ZrTiO4 (I41/a); DFT (PBEsol) (remark: doubtful: the cell and its end members may not have kept one structure); alloy formation enthalpy from the P42/nmc parent compounds ZrO2 and TiO2: -54.73 meV atom⁻¹